{"compound": "amorphous In-Ga-Zn oxide (In:Ga:Zn = 2:3:1)", "system": "O atom (bonded to 1 In and 2 Ga at 1.85 to 2.14 Å) (the lower in coupling of 2 such), defect-free, quenched sample 2", "method": "r2SCAN with semicore states", "remark": "such values missed their lab check; a learned potential made the glass", "¹⁷O NMR quadrupolar coupling parameter C_Q [MHz]": 3.46}
{"compound": "gas-phase dissociative electron attachment e⁻ + GaBr3(NHMe2) → GaBr2(NHMe2)⁻ + Br", "method": "PBE0-D3(BJ)//ωB97X-D3(BJ)", "remark": "not checked against measurements", "0 K thermochemical threshold energy [eV]": 1.50}